We ran PBEsol on BaDyO6I (P312) and found that its magnetic moment is 0.56 μB per atom.
When the Mn-Fe-Pt-Ni compound MnFePtNi5 (Amm2) is calculated with LDA, the magnetic moment is 1.17 μB per atom.
When the Fe-Ga-Al compound FeGa4Al (I4/mcm) (uniaxially strained by +3% along [110], zero transverse strain) is calculated with r2SCAN, the magnetic moment is 0.26 μB per atom.
We ran r2SCAN on Mn4CoAl5 (P4/mmm) (+1% biaxial strain in the (001) plane) and found that its magnetic moment is 1.05 μB per atom.
We ran HSE06 on half-Heusler ErNiSb (F-43m) ((110) in-plane biaxial strain of +2%, no out-of-plane cell relaxation) and found that its magnetic moment is 1.00 μB per atom.
We ran PBEsol on the zirconium niobium manganese germanide ZrNbMn2Ge2 (P4mm) (cell parameters taken from ZrNbV2Ge2) and found that its magnetic moment is 0.71 μB per atom.
When K2BaMnV2O8 (P-3m1) (under biaxial strain of +1% in the (11-20) plane) is calculated with r2SCAN, the magnetic moment is 0.36 μB per atom.
We ran PBEsol on the strontium nickel oxide Sr3NiO4 (Pm-3m) (remark: not the ground state) and found that its magnetic moment is 0.25 μB per atom.
When CuBi2PtO6 (R3) is calculated with r2SCAN, the magnetic moment is 0.10 μB per atom.
When the cobalt aluminum silicide Co2AlSi (Fm-3m) (ferromagnetic (001) sheets with alternating magnetization) is calculated with r2SCAN, the magnetic moment is 0.00 μB per atom.
When the potassium iron fluoride KFeF6 (R-3) is calculated with r2SCAN, the magnetic moment is 0.38 μB per atom.
We ran MS-PBEl on the titanium zirconium vanadium telluride TiZrVTe6 (Cm) (under biaxial strain of +1.6% in the (001) plane) and found that its magnetic moment is 0.19 μB per atom.
When TiMoCo8Al2 (P3m1) is calculated with LDA, the magnetic moment is 0.18 μB per atom.
We ran rev-vdW-DF2 on the Ta-Co compound TaCo2 (Fd-3m) (at 12 GPa) and found that its magnetic moment is 0.00 μB per atom.
We ran r²SCAN-L on the rhenium ruthenium antimonide ReRu2Sb (Fm-3m) (cell parameters taken from MnRu2Sb) and found that its magnetic moment is 0.95 μB per atom.
When the Ta-Co-Cu compound TaCo4Cu (F-43m) is calculated with r2SCAN (remark: doubtful), the magnetic moment is 0.94 μB per atom.
When LaRu2FeO6 (R3) (-2.4% biaxial strain in the (0001) plane) is calculated with HSE06 (remark: doubtful), the magnetic moment is 0.30 μB per atom.
When C4H12Br4FeAs (F-43m) (under +3% shear between [001] and [110]) is calculated with revPBE0, the magnetic moment is 0.23 μB per atom.
When L12 Ni3In is calculated with r²SCAN+SOC, the magnetic moment is 0.23 μB per atom.
We ran BEEF-vdW on the Mn-Cu-Zn compound MnCu2Zn (P4/mmm) (under biaxial strain of -0.5% in the (001) plane) and found that its magnetic moment is 0.00 μB per atom.
When the chromium iridium rhodium silicide Cr4IrRhSi2 (P-4m2) is calculated with PBEsol (remark: doubtful), the magnetic moment is 0.25 μB per atom.
We ran r2SCAN on the cobalt silicide Co3Si (Fm-3m) and found that its magnetic moment is 1.06 μB per atom.
We ran r2SCAN on the Fe-Co-Ni compound FeCo3Ni (P2_1/m) and found that its magnetic moment is 1.81 μB per atom.
We ran MS-PBEl on the vanadium molybdenum oxide V2MoO6 (P-31m) and found that its magnetic moment is 0.44 μB per atom.
When the Np-Co compound NpCo2 (Fd-3m) ((001) in-plane biaxial strain of +2.25%, no out-of-plane cell relaxation) is calculated with PBEsol, the magnetic moment is 0.00 μB per atom.
When the Mo-Ir-Co compound MoIrCo6 (P4/mmm) is calculated with PBEsol (remark: doubtful), the magnetic moment is 0.57 μB per atom.
When VSnTeS2Se (Cm) (cell parameters taken from NbSnTeS2Se) is calculated with LDA, the magnetic moment is 0.15 μB per atom.
When C10H8Cl2CuI2N2 (P-1) (+1% uniaxial strain along [100]) is calculated with r²SCAN+D3(BJ), the magnetic moment is 0.04 μB per atom.
We ran optB88-vdW on the Co-Pt compound Co3Pt8 (C2/m) and found that its magnetic moment is 0.73 μB per atom.
When FeMnPt3Ni (P4mm) (at 2 GPa) is calculated with PBEsol (remark: not the ground state), the magnetic moment is 1.14 μB per atom.
When Fe5Pt2PdNi2 (P4/mmm) (-2.4% biaxial strain in the (100) plane) is calculated with PBEsol, the magnetic moment is 1.59 μB per atom.
When iron monoboride (Pnma) is calculated with AM05, the magnetic moment is 0.55 μB per atom. As measured, FeB (Pnma) has a saturation moment per atom of 0.56 μB (FeB type, bulk magnetic measurements).